Calculated properties

crystal & symmetry & system & method & remark & result \\
\hline
C1 Hf3 N3 Ti1 & P4mm & (110) in-plane biaxial strain of +1% & DFT (PBE) & - & DOS near E$_F$ (about ±0.2 eV) 0.330 states/eV per atom; strain energy 4.073 meV atom⁻¹; average in-plane stress (tensile positive) 5.580 GPa \\
C1 S2 Ti2 & I4/mmm & (001) in-plane biaxial strain of -0.5% & DFT-LDA & doubtful & DOS near E$_F$ (about ±0.2 eV) 0.273 states/eV per atom \\
Se3 Sn1 Zn2 & Immm & - & DFT (PBE) & - & DOS near E$_F$ (about ±0.2 eV) 0.228 states/eV per atom \\
Al1 Ga1 N1 Sb1 & Pmm2 & - & PBE+D3 & - & DOS near E$_F$ (about ±0.2 eV) 0.307 states/eV per atom; ⟨v$_F$⟩ 7.564 10⁵ m/s \\
C15 ZrV2 & Fd-3m & - & rVV10 & - & DOS near E$_F$ (about ±0.2 eV) 2.021 states/eV per atom \\
NaCl-type ZnTe & - & - & DFT-LDA & - & DOS near E$_F$ (about ±0.2 eV) 0.529 states/eV per atom; ⟨v$_F$⟩ 6.355 10⁵ m/s \\
Cd1 Cl1 Ge1 P1 & P3m1 & - & rev-vdW-DF2 & - & DOS near E$_F$ (about ±0.2 eV) 0.249 states/eV per atom \\
As1 Ta1 & P-6m2 & - & revTPSS & - & DOS near E$_F$ (about ±0.2 eV) 0.137 states/eV per atom \\
La1 Y1 & P-6m2 & - & DFT (PBE) & - & DOS near E$_F$ (about ±0.2 eV) 1.915 states/eV per atom \\
As1 Au1 Mn1 & P4/nmm & - & DFT-LDA & not the ground state; doubtful & DOS near E$_F$ (about ±0.2 eV) 0.500 states/eV per atom \\
C1 N1 Zr2 & R-3m & uniaxially strained by -2.25% along [11-20] & DFT-LDA & - & DOS near E$_F$ (about ±0.2 eV) 0.253 states/eV per atom; ⟨v$_F$⟩ 8.223 10⁵ m/s \\
Se & Pm-3m & - & DFT-LDA & - & DOS near E$_F$ (about ±0.2 eV) 0.512 states/eV per atom; ⟨v$_F$⟩ 15.74 10⁵ m/s \\